DFT results

## amorphous InGaZnO4 of low density (5.53 g/cm³), In atom (neighbours O at 2.13, 2.16, 2.18, 2.20, 2.24 and 2.42 Å; nearest metal Zn at 3.27 Å; 3.95 Å from the defect) at an O vacancy holding one H (charge 0; as H on metal; the missing O was bonded to 2 In and 1 Ga; nearest metals Ga at 1.7 Å, In at 2.6 Å, Ga at 2.9 Å, Zn at 3.2 Å and Ga at 3.5 Å)
LAK on r2SCAN geometries results
remark: not checked against measurements; a learned potential made the glass; it may ionize in a larger cell; the isotropic part lacks core polarization; this form is never the stable one in HSE06
isotropic ¹¹⁵In HFCC: 130 MHz
principal ¹¹⁵In hyperfine coupling constant of least magnitude: 127 MHz
¹¹⁵In hyperfine coupling tensor principal component (intermediate in magnitude): 128 MHz
principal value of A(¹¹⁵In) with the largest magnitude: 134 MHz